Simulation summary

InCl$_{3}$ on amorphous InGaZnO$_{4}$ with 6.9 OH/nm², 0.86 intact molecules per nm² by ωB97M-V//r²SCAN+rVV10 (remark: not checked against measurements; partly dissociated, with a bond stretched by over 18%; one small patch, and a learned potential made the glass; counts from the monomer, though the vapour can be largely dimers; the surface is metastable, as it has a lower form; a bond of the surface opens) -> adsorption energy (negative if bound) -2.87 eV
SiBr4 adsorbed on bare α-Al2O3(0001), coverage 0.73 per nm², intact by r²SCAN+rVV10 (remark: not checked against measurements; at best metastable, as a reacted form is lower in r2SCAN+rVV10) -> adsorption energy (negative if bound) -0.81 eV
MoF$_{6}$ on the chlorinated ($\bar{1}$11) surface of monoclinic HfO$_{2}$, carrying 2.3 terminal and 6.9 bridging Cl per nm², 0.76 intact molecules per nm² by ωB97M-V//r²SCAN+rVV10 (remark: not checked against measurements) -> adsorption energy (negative if bound) -0.33 eV
Si/Ti-terminated Ti5Si3(0001) with adsorbed TiI4 by rev-vdW-DF2 (remark: this method missed its lab check; the program warned about an electronic state; some starts fell apart, so it may be short-lived) -> adsorption energy (negative if bound) -3.63 eV, formation energy (against Ti(s), HI(g) and H2(g)) -8.12 eV
atomic O adsorbed on chlorinated rutile TiO2(110), with 2.6 terminal Cl and 2.6 bridging Cl per nm², 0.87/nm² coverage by ωB97M-V//r²SCAN+rVV10 (remark: not checked against measurements; depends on the slab's thickness; a bond of the surface opens) -> adsorption energy (negative if bound) -3.09 eV, adsorption energy (against half a free O2 molecule) -0.41 eV
AlF adsorbed on the Al/Rh termination of RhAl(110) by optB88-vdW//rev-vdW-DF2 (remark: the same calculation in rev-vdW-DF2 missed its lab check) -> adsorption energy (negative if bound) -2.82 eV, formation energy (against Al(s), HF(g) and H2(g)) -2.97 eV
SiH$_{3}$OC(CH$_{3}$)(CHC(CH$_{3}$)(O)) adsorbate on Co(0001) by RPBE//rev-vdW-DF2 (remark: the same calculation in rev-vdW-DF2 missed its lab check; a lower, chelated state may have been missed; some starts fell apart, so it may be short-lived) -> adsorption energy (negative if bound) 0.50 eV, formation energy (against CH4(g), H2O(g), SiH4(g) and H2(g)) 6.71 eV
Si(OEt)4 adsorbed on Ir(111), with a quarter layer of O in fcc hollows (2×2), 0.98 intact molecules per nm² by vdW-DF2 (remark: not checked against measurements; at best metastable, as a reacted form is lower in r2SCAN+rVV10) -> adsorption energy (negative if bound) -0.99 eV
EtOH adsorbed on β-Si3N4(0001) with 6.0 NH2 and 6.0 NH per nm², 0.67 intact molecules per nm² by RPA+rSE@PBEsol//r²SCAN+rVV10 (remark: not checked against measurements) -> adsorption energy (negative if bound) -0.53 eV
Ti(OiPr)4 adsorbed on hydroxylated monoclinic ZrO2(-111), with 4.5 bridging OH per nm², 0.56 intact molecules per nm² by rev-vdW-DF2//r²SCAN+rVV10 (remark: not checked against measurements; a bond of the surface opens) -> adsorption energy (negative if bound) -2.60 eV
atomic H adsorbed on bare WC(0001), ending in W, 1.14/nm² coverage by r²SCAN+rVV10 (remark: this method missed its lab check) -> adsorption energy (negative if bound) -3.53 eV, adsorption energy (against half a free H2 molecule) -1.19 eV
TiBr$_{4}$ adsorbed on the clean W(110) surface, 0.88 intact molecules per nm² by vdW-DF2 (remark: the same calculation in r2SCAN+rVV10 missed its lab check; partly dissociated, with a bond stretched by over 18%; at best metastable, as a reacted form is lower in r2SCAN+rVV10) -> adsorption energy (negative if bound) -2.26 eV
Ru(PF$_{3}$)$_{5}$* on O-precovered Ru(0001), 7.5 O nm⁻², lateral cell area: 1.59 nm² by optB88-vdW//rev-vdW-DF2 (remark: the same calculation in rev-vdW-DF2 missed its lab check on clean surfaces) -> adsorption energy (negative if bound) -1.00 eV, change in adsorption energy from the clean surface (positive if weaker) -0.26 eV
atomic Cl adsorbed on α-quartz SiO2(0001) with 9.7 F per nm², coverage 0.70 per nm² by RPBE-D3//r²SCAN+rVV10 (remark: not checked against measurements) -> adsorption energy (negative if bound) -0.11 eV, adsorption energy (against half a free Cl2 molecule) 1.18 eV
CoH(PF$_{3}$)$_{4}$ adsorbed on (110)-oriented, Al/Co-terminated CoAl after prior adsorption of 1.9 PF$_{3}$ per nm², lateral cell area: 1.6 nm² by rev-vdW-DF2 (remark: this method missed its lab check on clean surfaces) -> adsorption energy (negative if bound) -0.68 eV, change in adsorption energy from the clean surface (positive if weaker) -0.15 eV
AlH2(CH3) adsorbed on Al/Ni-terminated NiAl(110) by rev-vdW-DF2 (remark: this method missed its lab check) -> adsorption energy (negative if bound) -2.17 eV, formation energy (against Al(s), CH4(g) and H2(g)) -0.58 eV